Calculated properties

| compound | method | remark | result |
|---|---|---|---|
| P4mm PbTiO3(100) on Fd-3m Ge(100) | r2SCAN+rVV10 | - | shortest distance across 1.97 Å; interface dipole -0.911 eV |
| I4/mcm CuAl2(110) on F-43m ZnSe(100) | r2SCAN+rVV10 with HSE06 band edges | this method failed a lab check: a barrier's change between two metals on one substrate | electron barrier 0.995 eV; hole barrier 1.35 eV |
| Ag (100) (Fm-3m) on top of SrBiO3 (010) (P2_1/c) | r2SCAN+rVV10 with HSE06 band edges | this method failed a lab check: a barrier's change between two metals on one substrate | electron barrier 0.469 eV; hole barrier 0.621 eV |
| Cu(111) on CaWO4(112) (scheelite structure) | r2SCAN+rVV10 | this method failed a lab check: a work of adhesion's change between two substrates | work of separation 0.730 J/m²; work of adhesion (at most twice the metal's surface energy) 0.729 J/m²; contact angle 127 degrees |
| BaTiO3 (010) (Amm2)/HfO2 (110) (Pca2_1) heterojunction | r2SCAN+rVV10 with HSE06 band edges | - | valence offset (film less substrate) 0.110 eV; conduction offset (film less substrate) -2.42 eV |
| Nb (111) (Im-3m)/MnTiO3 (0001) (R-3) interface | r2SCAN+rVV10 | this method failed a lab check: work of separation | work of separation 2.36 J/m² |
| BaCO3 (100) (Pnma)/Ba2TiSi2O8 (100) (P4bm) interface | r2SCAN+rVV10 | - | work of separation 1.15 J/m²; shortest distance across 2.14 Å; interface dipole -0.0962 eV |
| CdO (100) (Fm-3m)/K2PtCl6 (100) (Fm-3m) heterojunction | r2SCAN+rVV10 with HSE06 band edges | - | valence offset (film less substrate) 0.779 eV; conduction offset (film less substrate) -1.27 eV |
| GaSb/In0.8125Ga0.1875As0.6875Sb0.3125 interface (substrate: GaSb(001)) | HSE06 with spin–orbit coupling | - | electron barrier from the first layer into the second -0.752 eV; hole barrier from the first layer into the second 0.268 eV; calculated first layer's gap 0.589 eV; calculated second layer's gap 0.105 eV |
| LuN (100) (Fm-3m)/Si (111) (Fd-3m) heterojunction, coincidence cell 2 | r2SCAN+rVV10 with HSE06 band edges | - | valence offset (film less substrate) -0.346 eV; conduction offset (film less substrate) -0.397 eV |
| CsBr (110) (Pm-3m)/Cu2O (110) (Pn-3m) interface | r2SCAN+rVV10 | - | shortest distance across 2.29 Å; interface dipole -1.32 eV |
| Ag2SO4 (011) (Fddd)/CoAl2O4 (110) (Fd-3m) heterojunction | r2SCAN+rVV10 with HSE06 band edges | - | valence offset (film less substrate) -0.737 eV; conduction offset (film less substrate) -2.66 eV |